a slab model of the monoclinic Hf0.5Zr0.5O2 (-111) surface (P21/c, free-standing, 6 cation layers) (Hf and Zr in alternate planes, bare, doped with 1 Y for Hf and 1 interstitial H per 44 Å² cell, dopants in the outermost cation layer) was studied in LDA on r²SCAN+rVV10 geometries (remark: not checked against measurements), where its solution energy, taking up bixbyite Y2O3 and H2O and giving off monoclinic HfO2 equals -1.780 eV per Y and its ΔE_vac(doped) − ΔE_vac(undoped) with ΔE_vac taken as dopant-side face minus far face equals -0.92 eV.